Computed values

GeO6Sn2Zn3 (P4mm, No. 99), at 3 GPa by DD-r2SCANH → calculated minimum direct energy gap 2.921 eV
Sc2O3 (C2/m), +3.6% shear strain between [001] and [010] by SOGGA11 → calculated minimum direct energy gap 4.104 eV [observed: unstrained Sc2O3 (Ia-3): band gap 5.9 eV (single crystal)]
C8H6N2O2Se4 (P-1), +0.8% biaxial strain in the (100) plane by mTASK → calculated VBM–CBM gap 1.29 eV
scandium lead vanadium oxide (ScPb2VO6) (P4/mmm, No. 123) by r²SCAN → cell parameter a 4.007 Å, unit-cell parameter c 7.876 Å, crystal density 7.960 g/cc, average distance from each atom to its closest neighbor 2.087 Å